{"compound": "AgNCO", "space_group": "Cmcm", "system": "substitutional Si impurity at the O site, Si doping level: 12.5%", "method": "LDA", "remark": "doubtful: the moment doesn't fit the electron count, so bands are partly filled on this k-mesh", "total spin moment m_s of the cell [μB]": 1.261, "largest local spin magnetic moment μ_spin [μB]": 0.161}
{"compound": "In2GaAsSb2", "space_group": "P-4m2", "system": "neutral In-on-Ga antisite, 24-atom cell", "method": "CAM-B3LYP+SOC", "computed largest eigenvalue gap in the neighborhood of the Fermi level [eV]": 1.965, "computed E_LUMO − E_HOMO [eV]": 1.965}
{"compound": "strontium niobium oxide SrNbO3", "space_group": "R-3c", "system": "(11-20)-oriented surface, t_film = 5.7 Å", "method": "LDA", "work function Φ [eV]": 2.56}
{"compound": "intermetallic VWMoMn", "space_group": "F-43m", "system": "neutral Mo vacancy, 32-atom host supercell", "method": "LDA", "remark": "doubtful", "total spin moment m_s of the cell [μB]": 0.000, "largest local spin magnetic moment μ_spin [μB]": 0.001}
{"compound": "AlB2-type yttrium diboride", "system": "(10-11)-oriented surface, t_film = 15.9 Å", "method": "SG4", "remark": "doubtful: it includes the strain energy of another functional's geometry", "surface energy γ [J/m2]": 1.99}
{"compound": "intermetallic Sc4AgZn", "space_group": "P4/mmm", "system": "substitutional Al impurity at the Zn site, 1 out of 4", "method": "PBEsol", "substitution energy E_sub [eV]": -0.19}
{"compound": "CsTiSeS2", "space_group": "P-1", "system": "(100)-oriented surface, t_film = 16.1 Å", "method": "HSE06", "computed energy gap [eV]": 1.85}
{"compound": "Bi5SbS4Te5", "space_group": "Cm", "method": "HSE06+D3(BJ)", "remark": "doubtful: it includes the strain energy of another functional's geometry", "E_form [eV/atom]": -0.27}
{"compound": "Ba2AuN2", "space_group": "C2/c", "method": "PBEsol", "remark": "without LO-TO splitting", "highest-frequency Γ mode without LO–TO splitting [cm⁻¹]": 1311}
{"compound": "L12 USn3", "system": "(111)-oriented surface, t_film = 5.2 Å", "method": "HSE06", "remark": "not the ground state; doubtful", "density of states within about 0.2 eV of the Fermi energy [states/eV per atom]": 0.416, "largest local spin magnetic moment μ_spin [μB]": 2.641}
{"compound": "Mg3S2Se", "space_group": "Immm", "system": "(010) surface, 7.9 Å film", "method": "PBEsol", "VBM depth below vacuum [eV]": 5.04}
{"compound": "TiV3C2P2", "space_group": "P3m1", "system": "(11-20) surface, 6.1 Å film", "method": "HSEsol", "density of states within about 0.2 eV of the Fermi energy [states/eV per atom]": 0.351}
{"compound": "cesium zinc cadmium arsenide Cs4Zn3CdAs4", "space_group": "I-42m", "method": "HSE06", "mixing energy relative to CsCdAs and CsZnAs in the P4/nmm structure [meV atom⁻¹]": 8.139}
{"compound": "ScZrPSe", "space_group": "R3m", "system": "(11-20) surface, 9.2 Å film", "method": "v2-sregTM", "density of states within about 0.2 eV of the Fermi energy [states/eV per atom]": 0.633}
{"compound": "potassium bismuth telluride KBiTe2", "space_group": "R-3m", "method": "HSE12", "computed lowest direct band-gap energy E_dir [eV]": 2.084}
{"compound": "In5NP2As2", "space_group": "Cm", "system": "(010) surface, 6.1 Å film", "method": "r2SCAN+rVV10+SOC", "remark": "doubtful: it includes the strain energy of another functional's geometry", "surface energy γ [J/m2]": 0.81}
{"compound": "Ti2AlC MAX phase", "space_group": "P63/mmc", "system": "Sc substituting for Ti, 6.25% Sc", "method": "r2SCAN+D3(BJ)-ATM", "density of states within about 0.4 eV of the Fermi energy [states/eV per atom]": 0.381}
{"compound": "gallium aluminum antimonide GaAl5Sb6", "space_group": "R3", "system": "neutral Al vacancy (site 1 of 3), 48-site supercell, all Δμ = 0 relative to the elemental phases", "method": "PBEsol", "formation enthalpy [eV]": 2.41}
{"compound": "Al2Ge2O7", "space_group": "C2/c", "system": "(001) surface, 4.6 Å film", "method": "HSE06@PBE", "VBM depth below vacuum [eV]": 7.90}
{"compound": "Sn2CN2O", "space_group": "Pccn", "system": "Cl substituting for O, 1 in 8", "method": "r2SCAN", "cell parameter a [Å]": 5.536, "b [Å]": 13.65, "c lattice constant [Å]": 5.728, "⟨d⟩ from the doped site to its 4 NNs [Å]": 2.833, "relative change in volume per atom [%]": 5.415}
{"compound": "VSiSb", "space_group": "P4/nmm", "method": "PBEsol+DMFT", "largest long-lived d-shell local moment in the paramagnetic state [μB]": 0.125, "max. instantaneous d moment [μB]": 1.834}
{"compound": "intermetallic RuIr", "space_group": "P-3m1", "system": "(10-10)-oriented surface, t_film = 4.7 Å", "method": "PBEsol", "computed energy gap [eV]": 0.00}
{"compound": "intermetallic PtAu4", "space_group": "I4/m", "system": "neutral Au vacancy, 30-atom cell, Pt-rich growth conditions", "method": "r2SCAN+rVV10", "formation enthalpy [eV]": 0.94}
{"compound": "palladium nickel germanide PdNiGe", "space_group": "P4/nmm", "system": "neutral N interstitial, 24-site supercell, all Δμ = 0 relative to the elemental phases", "method": "PBEsol", "formation enthalpy [eV]": 3.81}